{"formula": "Ti6CoS2", "sg": "P-62m", "xc": "vdW-DF", "calculated band gap [eV]": 0.00}
{"formula": "monoclinic C8H4N2Se2", "sg": "No. 14", "xc": "evGW0@PBEsol", "calculated band gap [eV]": 4.98}
{"formula": "orthorhombic PtCu3", "sg": "No. 25", "xc": "HSE06", "calculated band gap [eV]": 0.00, "measured": "PtCu3 (disordered fcc (A1), Fm-3m): band gap = 0 eV (metallic, no gap)"}
{"formula": "HfNi5As", "sg": "P4/mmm", "xc": "MS2", "calculated band gap [eV]": 0.00}